Simulation summary

aqueous [Au(C3H2O4)(OH)]²⁻, linear, singlet, ligand bound by 1 carboxyl O; ligand, in any protonation state: malonate by B3LYP-D4/C-PCM with no outer waters -> Au-O(carboxy) bond length 2.051 Å, r(Au-OH) 2.012 Å